crystal & symmetry & functional & formation enthalpy [eV/atom] \\
\hline
KNiO & Fmmm, no. 69 & r²SCAN & -1.02 \\